Calculated properties

lithium magnesium manganese nitride (Li31Mg8Mn7N28) [P1, No. 1]
functional: r2SCAN meta-GGA
volume: 10.0 Å³ per atom

lanthanum vanadium oxide (La2VO5) [P21/c, No. 14]
functional: r²SCAN+U
volume: 15.1 Å³ per atom